Crystal; Space group; Functional; Remark; per-axis RMS thermal displacement of O atoms at 298 K from HSE06 [angstrom]; Average O phonon frequency (HSE06) [cm^-1]
rhombohedral Cd2SiO4; #148; harmonic phonons in HSE06 (as a correction to r²SCAN's); relaxed again to a volume 9% larger than its try's; 0.120; 470
geikielite (MgTiO3); #148; harmonic phonons in HSE06 (as a correction to r²SCAN's); -; 0.07; 460
monoclinic rubidium gadolinium tungsten oxide RbGdW2O8; #15; harmonic phonons in HSE06 (as a correction to r²SCAN's, with PBEsol+U's Born charges); -; 0.091; 466
monoclinic calcium manganese titanium oxide Ca2MnTiO6; #14; harmonic phonons in HSE06 (as a correction to r²SCAN's, with PBEsol+U's Born charges); -; 0.074; 430
corundum-type Mg4Nb2O9; -; harmonic phonons in HSE06 (as a correction to r²SCAN's); -; 0.073; 456
tetragonal vanadium molybdenum oxide VMo2O6; #136; harmonic phonons in HSE06 (with PBEsol+U's Born charges); -; 0.071; 456
trigonal Sr3Ga3TaSi2O14; #150; harmonic phonons in HSE06 (as a correction to r²SCAN's); -; 0.097; 474
cubic magnesium nickel oxide Mg3NiO4; #221; harmonic phonons in HSE06 (as a correction to r²SCAN's, with PBEsol+U's Born charges); -; 0.063; 445
monoclinic lutetium molybdenum oxide Lu2MoO6; #15; harmonic phonons in HSE06 (as a correction to r²SCAN's); -; 0.087; 448
rhombohedral magnesium platinum oxide MgPtO3; #161; harmonic phonons in HSE06 (as a correction to r²SCAN's); -; 0.064; 515
trigonal calcium niobium oxide Ca4Nb2O9; #165; harmonic phonons in HSE06 (as a correction to r²SCAN's); -; 0.085; 420
corundum-type Mg4Ta2O9; P-3c1; harmonic phonons in HSE06 (as a correction to r²SCAN's); -; 0.071; 470